DFT results

Crystal; Space group; Case; Theory; Result
Al₅NiRh₆(010); Cmmm; 6.3 Å thin film; PBEsol+SOC; total magnetic moment per atom 0.10 μB/atom
CuPt₂Ti(100); I4/mmm; 7.8 Å thin film; MACE-MPA-0 (machine-learned potential); E_surf 2.03 J/m2
BaAu3Tl3; Pmmn; -; SevenNet-l3i5 (machine-learned potential); "modulus of rigidity (Hill average) 6.56 GPa; VRH-averaged elastic modulus E 18.44 GPa; highest Γ-point phonon frequency of the simulation cell 89.20 1/cm; Poisson's ratio (Hill) 0.406; longitudinal sound speed in the polycrystalline material 1.914 km s⁻¹; speed of sound (shear waves, polycrystal) 0.763 km s⁻¹"
AuBiOS; Cmme; -; DFT-r2SCAN; formation energy from the elements -0.69 eV/atom
CdO(001); Fm3̄m; 16.5 Å thin film; DFT (LDA); electronic DOS in a window of about ±0.2 eV centered on the Fermi energy 0.231 states/eV per atom
InLaMgZn₂(100); I4̄m2; 4.4 Å thin film; r2SCAN+D4+SOC; vacuum work function 3.56 eV
F₁₈Ge₂SnSr₃; R32; -; DFT-PBEsol; V/N 15.8 Å^3/atom
C54 Al₂Ru; -; Fe incorporated on the Ru sublattice (Fe_Ru), site fraction 1/16; DFT-r2SCAN; "cell parameter a 4.700 Å; lattice constant b 7.965 Å; cell length c 8.769 Å; ⟨d_NN⟩ (dopant site, 10-fold coordination) 2.612 Å; change in average atomic volume -0.476 %"
Al₄Co₂NiRh(101̄0); R3̄m; 5.9 Å thin film; PET-OMat-S (machine-learned potential); E_surf 2.15 J/m2
Al₃BCo₈; P422; -; MACE-MPA-0 (machine-learned potential); V/N 11.4 Å^3/atom
RbLiCl2; Cmcm; S substituting for Cl (4-fold site), 1 in 24; DFT-PBEsol; "total spin moment per cell 1 μ_B; maximum atom-resolved spin moment 0.635 μ_B"
IPdTe; P4₂/mmc; -; DFT-PBEsol; V/N 29.1 Å^3/atom